First-principles data

According to PET-MAD-S 1.6 (machine-learned potential), tetragonal HfZr3O8 (P-4m2, #115) (under uniaxial strain of -3% in the [110] direction) has a strain energy Es of 13.65 meV/atom and a uniaxial stress (tension positive) of -12.95 GPa.